{"formula": "TlPt2S3", "sg": "P-3m1", "case": "(0001) surface", "xc": "HSE06, as a correction to r2SCAN+rVV10", "ionization energy (HSE06) [eV]": 4.92, "depth of the HSE06 conduction band minimum below the vacuum level [eV]": 3.70}
{"formula": "Ni5Be3", "sg": "Cmmm", "xc": "r²SCAN", "formation enthalpy [eV per atom]": -0.3}
{"formula": "TeSO4", "sg": "Cc", "case": "(130) surface", "xc": "r²SCAN", "specific surface energy [J m-2]": 0.4}
{"formula": "Ba4BiInO8", "sg": "Cmmm, no. 65", "xc": "r²SCAN", "elongation of the equilibrium morphology": 1, "Wulff shape flatness": 1.213, "surface area fraction of the dominant form on the equilibrium crystal shape [%]": 35, "average surface energy γ_avg of the Wulff particle [J m-2]": 0.78, "formation energy of a 5-nanometer particle [eV per atom]": -2.257, "sphericity of the Wulff shape": 0.90}
{"formula": "Mg5Te3Se2", "sg": "I-4m2", "xc": "HSE", "computed band-gap energy [eV]": 3.0}
{"formula": "Zn3BeS4", "sg": "R3m, no. 160", "case": "sulfur-site nitrogen", "xc": "the study of a defect (r2SCAN, against HSE06's band edges)", "E_f(defect) at E_F = (E_V + E_C)/2 for the most favorable chemical potentials [eV]": 1.34}
{"formula": "AgCu16Hg8Si7Te24S8 (110) surface", "sg": "Cm, no. 8", "xc": "r2SCAN+rVV10", "specific surface energy [J m-2]": 0.5}
{"formula": "Y3BiTe2", "sg": "Immm, no. 71", "xc": "r2SCAN+rVV10", "shear modulus [GPa]": 33, "Young's modulus [GPa]": 84}